Calculated properties

DFT (PBEsol) run on orthorhombic PbCaO₂ (Pmma, orthorhombic) finished: volume = 16 Å³ per atom